DFT results

According to PBEsol, a neutral Al vacancy (10-fold site) in PtCuAl4 (R-3m) (24-atom cell, from the pure elements) (remark: doubtful) has a defect formation energy of 2.27 eV. According to PBE, a neutral Ti-on-Sn antisite in Ti2CSn MAX phase (P63/mmc) (32-atom cell, from the pure elements) has a defect formation energy of 1.13 eV.